vanadium mononitride (P-6m2), interstitial iridium atom (Ir_i) by r2SCAN (remark: not checked against measurements; it pushes an atom of N off its site) -> Ir defect formation energy (reference: elemental bulk Ir) 13.53 eV
rutile SnO2 (P42/mnm), Al on Sn's site next to Nb on Sn's site, charge +1, spin 1/2, about Cs symmetry, nucleus: Sn with 6 O at 2.05 to 2.10 Å, 4.63 Å from the atom with the most spin, mean of 2 alike by DD-PBE0 on HSE06 geometries -> ∫(ρ↑ − ρ↓) dV over the atom's Voronoi cell 0.000 electrons